[PBEsol] Fe4Co6MnPdNi4 [Fmmm]: mean distance from Pd to its 12 nearest neighbours = 2.540 Å
[PBE] Pd3AgCu2Sn2 [Pm]: mean distance from Pd to its 12 nearest neighbours = 2.849 Å